Computed values

Compound	Symmetry	Case	Method	Remark	Result
monoclinic ZrO$_2$	-	zirconium-site technetium, charge -3, spin 1, about C1 symmetry, nucleus: Zr with 7 O at 2.05 to 2.29 Å, 3.19 Å from the atom with the most spin	HSE06	this charge is never the stable one; the ground state is unsure	N↑ − N↓ in the atom's Voronoi cell 0.003 electrons; N$_s$↑ − N$_s$↓ in the atom's PAW sphere 0.002 electrons; d-orbital spin population in the atom's PAW sphere 0.002 electrons
tetragonal rutile SnO$_2$	-	tin-site aluminum adjacent to tin-site aluminum, charge -1, spin 1/2, about Cs symmetry, nucleus: Sn with 6 O at 2.05 to 2.11 Å, 3.55 Å from the atom with the most spin	r2SCAN on HSE06 geometries	-	N↑ − N↓ in the atom's Voronoi cell -0.001 electrons
monoclinic HfO$_2$	-	hafnium-site zirconium adjacent to interstitial oxygen, charge -1, spin 1/2, about C1 symmetry, nucleus: Hf with 7 O at 2.05 to 2.24 Å, 3.18 Å from the atom with the most spin	HSE06	this charge is never the stable one	N↑ − N↓ in the atom's Voronoi cell -0.006 electrons; d-orbital spin population in the atom's PAW sphere -0.006 electrons
4H-SiC	-	silicon-site silver, 4H polytype, charge -2, spin 1/2, on the hexagonal site of Si, about C1 symmetry, nucleus: Si with 4 C at 1.81 to 1.90 Å, 1.81 Å from the atom with the most spin, mean of 2 alike	r2SCAN on HSE06 geometries	-	N↑ − N↓ in the atom's Voronoi cell 0.002 electrons
diamond cubic Si	Fd$\bar{3}$m, #227	germanium at a substitutional site adjacent to tellurium at a substitutional site, charge +1, spin 1/2, about C3v symmetry, nucleus: Si with 4 Si at 2.35 to 2.36 Å, 5.73 Å from the atom with the most spin, mean of 3 alike	PBEsol on HSE06 geometries	probably depends on the cell's size; sensitive to the k-mesh	N↑ − N↓ in the atom's Voronoi cell 0.005 electrons
HfZrO4	Pc	N on O's site next to Y on Hf's site, polar orthorhombic phase, Hf and Zr in alternate (001) planes, charge +3, spin 1/2, on the O site with 2 Hf and 1 Zr at a mean 2.11 Å, about C1 symmetry, nucleus: Y with 7 O at 2.09 to 2.77 Å and 1 N at 2.34 Å, part of the defect, 2.34 Å from the atom with the most spin	PBEsol on HSE06 geometries	-	N↑ − N↓ in the atom's Voronoi cell 0.025 electrons
hafnon (HfSiO$_4$)	-	silicon-site aluminum adjacent to silicon-site aluminum, charge -1, spin 1/2, about Cs symmetry, nucleus: Hf with 8 O at 2.09 to 2.33 Å, 2.33 Å from the atom with the most spin	DD-PBE0 on HSE06 geometries	this charge is never the stable one	N↑ − N↓ in the atom's Voronoi cell -0.009 electrons
antiferrodistortive TiSrO$_3$	-	titanium-site iridium, charge 0, spin 1/2, about C1 symmetry, nucleus: Ir with 6 O at 1.95 to 2.01 Å, part of the defect and with the most spin	DD-PBE0 on HSE06 geometries	some of the distortion may be the host's own	N↑ − N↓ in the atom's Voronoi cell 0.621 electrons
w-AlN	-	aluminum-site silicon adjacent to a missing nitrogen atom, charge +1, spin 1/2, about Cs symmetry, nucleus: Si with 3 N at 1.79 to 1.80 Å, part of the defect and with the most spin	PBEsol on HSE06 geometries	-	N↑ − N↓ in the atom's Voronoi cell 0.317 electrons
diamond (C)	-	silicon at a substitutional site adjacent to the vacancy, charge +1, spin 1/2, about C2h symmetry, nucleus: C with 4 C at 1.54 to 1.56 Å, 2.49 Å from the atom with the most spin, mean of 2 alike	r2SCAN on HSE06 geometries	-	N↑ − N↓ in the atom's Voronoi cell 0.015 electrons
A-La$_2$O$_3$	-	oxygen-site fluorine adjacent to a missing oxygen atom, charge -2, spin 3/2, on the O site with 6 La at a mean 2.73 Å and the O site with 4 La at a mean 2.39 Å, about Cs symmetry, nucleus: La with 6 O at 2.41 to 2.86 Å, 3.69 Å from the atom with the most spin	r2SCAN on HSE06 geometries	the ground state is unsure	N↑ − N↓ in the atom's Voronoi cell 0.171 electrons
wurtzite GaN	P6$_3$mc, #186	gallium-site iron adjacent to an interstitial lithium atom, charge 0, spin 2, about Cs symmetry, nucleus: Fe with 4 N at 1.97 to 2.15 Å and 1 Li at 2.33 Å, part of the defect and with the most spin	DD-PBE0 on HSE06 geometries	-	N↑ − N↓ in the atom's Voronoi cell 3.580 electrons
alpha-quartz SiO$_2$	P3$_2$21, #154	oxygen-site sulfur adjacent to a missing silicon atom, charge +1, spin 1/2, about C1 symmetry, nucleus: Si with 4 O at 1.59 to 1.66 Å, 2.91 Å from the atom with the most spin	DD-PBE0 on HSE06 geometries	this charge is never the stable one	N↑ − N↓ in the atom's Voronoi cell 0.001 electrons
zinc blende GaP	-	gallium-site platinum, charge -2, spin 1/2, about Cs symmetry, nucleus: Ga with 4 P at 2.32 to 2.38 Å, 3.72 Å from the atom with the most spin, mean of 3 alike	HSE06	-	N↑ − N↓ in the atom's Voronoi cell 0.025 electrons; N$_s$↑ − N$_s$↓ in the atom's PAW sphere 0.007 electrons; p-projected spin magnetization within the atom's PAW sphere 0.009 electrons; d-orbital spin population in the atom's PAW sphere 0.005 electrons
β-Ga2O3	C2/m	Fe on Ga's site next to Zn on Ga's site, charge +1, spin 3/2, on the Ga site with 4 O at a mean 1.84 Å and the Ga site with 6 O at a mean 2.00 Å, about C1 symmetry, nucleus: Ga with 6 O at 1.91 to 2.16 Å, 3.09 Å from the atom with the most spin	HSE06	the ground state is unsure	N↑ − N↓ in the atom's Voronoi cell 0.006 electrons; N$_s$↑ − N$_s$↓ in the atom's PAW sphere 0.002 electrons; p-projected spin magnetization within the atom's PAW sphere 0.004 electrons; d-orbital spin population in the atom's PAW sphere 0.002 electrons
β-Si$_3$N$_4$	P6$_3$/m, #176	silicon-site carbon adjacent to silicon-site magnesium, charge -1, spin 1/2, about C1 symmetry, nucleus: Si with 4 N at 1.68 to 1.75 Å, 3.25 Å from the atom with the most spin	DD-PBE0 on HSE06 geometries	-	N↑ − N↓ in the atom's Voronoi cell 0.003 electrons